ωB97X-D3(BJ) run on gaseous Ni(CO)2(NCMe)⁻, doublet, anion of: (acetonitrile)dicarbonylnickel finished: highest Hirshfeld spin density on any one CO ligand = 0.33, net Hirshfeld spin on the coordinated acetonitrile = 0.27